First-principles data

Q: What does ωB97M-V/SMD//B3LYP-D4 give for TS2 for cleavage of the Sc–O bond of the Sc2O3 model cluster ScCl2(H2O)-OSc(OH)2(H2O) by H3PO4 in water (3 further explicit waters, etchant at 1 mol/L, a path on which the metal first binds the new group; at this point: H transfer)?
A: The WBI of the Sc–O bond to the leaving group is 0.24, the IAO charge on the central Sc atom is 1.15 e and the q_IAO(leaving O) is -0.73 e.